{"formula": "Si2GeSn", "sg": "Cm", "case": "+1% biaxial strain in the (001) plane", "xc": "DFT (PBEsol)", "longest Ge–X distance (X = first-shell neighbor) [Å]": 2.648, "ε⊥ (normal to the (001) plane) [%]": -0.370}
{"formula": "MoMnGe2", "sg": "P21", "case": "-1% equibiaxial strain in (001)", "xc": "DFT (PBE)", "longest Ge–X distance (X = first-shell neighbor) [Å]": 3.123, "ε⊥ (normal to the (001) plane) [%]": 0.694}
{"formula": "NiPt3GeSi3", "sg": "Pm", "case": "external pressure of 8 GPa", "xc": "DFT (PBE)", "longest Ge–X distance (X = first-shell neighbor) [Å]": 2.747, "dilatation ΔV/V [%]": -4.301}
{"formula": "GeSi5N8", "sg": "Pm", "case": "-0.75% equibiaxial strain in (100)", "xc": "DFT-LDA", "longest Ge–X distance (X = first-shell neighbor) [Å]": 1.822, "ε⊥ (normal to the (100) plane) [%]": 0.590}
{"formula": "NiPtGe2", "sg": "P21/m", "case": "-0.5% equibiaxial strain in (001)", "xc": "DFT (PBE)", "longest Ge–X distance (X = first-shell neighbor) [Å]": 2.850, "ε⊥ (normal to the (001) plane) [%]": 0.576}
{"formula": "GeSiO4", "sg": "C2", "case": "+4.5% equibiaxial strain in (001)", "xc": "DFT (PBE)", "longest Ge–X distance (X = first-shell neighbor) [Å]": 1.760, "ε⊥ (normal to the (001) plane) [%]": -0.803}
{"formula": "SnGeSiSe6", "sg": "P2", "case": "+1.6% equibiaxial strain in (100)", "xc": "DFT (PBEsol)", "longest Ge–X distance (X = first-shell neighbor) [Å]": 2.425, "ε⊥ (normal to the (100) plane) [%]": -2.116}
{"formula": "Ni5Ge3", "sg": "C2/c", "case": "-3% equibiaxial strain in (100)", "xc": "DFT (PBEsol)", "longest Ge–X distance (X = first-shell neighbor) [Å]": 2.598, "ε⊥ (normal to the (100) plane) [%]": 3.209}
{"formula": "Ge4SSe3", "sg": "P21", "case": "uniaxial [010] strain of +1.2%", "xc": "rev-vdW-DF2", "longest Ge–X distance (X = first-shell neighbor) [Å]": 2.615, "mean transverse normal strain [%]": -0.320}
{"formula": "Sn3GeO8", "sg": "Pmmm", "xc": "DFT (PBEsol)", "longest Ge–X distance (X = first-shell neighbor) [Å]": 1.985}
{"formula": "MoW3GeSi7", "sg": "Amm2", "xc": "DFT (r2SCAN)", "longest Ge–X distance (X = first-shell neighbor) [Å]": 2.672}
{"formula": "Si2CGe", "sg": "Cm", "case": "-1% equibiaxial strain in (010)", "xc": "DFT (PBEsol)", "longest Ge–X distance (X = first-shell neighbor) [Å]": 2.375, "ε⊥ (normal to the (010) plane) [%]": 1.014}
{"formula": "lithium orthogermanate (Li4GeO4)", "sg": "P-1", "case": "-1% equibiaxial strain in (001)", "xc": "DFT (PBEsol)", "longest Ge–X distance (X = first-shell neighbor) [Å]": 1.784, "ε⊥ (normal to the (001) plane) [%]": 0.626}
{"formula": "SnGeO4", "sg": "Cmmm", "case": "+1.5% uniaxial strain along [100]", "xc": "DFT (PBEsol)", "longest Ge–X distance (X = first-shell neighbor) [Å]": 1.937, "mean transverse normal strain [%]": -0.253}
{"formula": "Rb2GeS3", "sg": "C2/m", "case": "+4.5% equibiaxial strain in (001)", "xc": "DFT (PBEsol)", "longest Ge–X distance (X = first-shell neighbor) [Å]": 2.306, "ε⊥ (normal to the (001) plane) [%]": -2.456}
{"formula": "Sn2GeSiO8", "sg": "Cmm2", "case": "+3% equibiaxial strain in (010)", "xc": "DFT (PBE)", "longest Ge–X distance (X = first-shell neighbor) [Å]": 2.067, "ε⊥ (normal to the (010) plane) [%]": -1.016}